First-principles data

protonolysis reaction WF₅I(g) + HI(g) → WF₄I₂(g) + HF(g) by ωB97X-D3(BJ) => length of the newly formed W–I bond in the first product 2.62 Å, Mayer bond order of the new W-I bond in the first product 1.11, Hirshfeld charge q(W) in the first product 0.73 e, H-F bond length in the second product (bond formed by the reaction) 0.93 Å, MBO of the newly formed H–F bond in product 2 0.97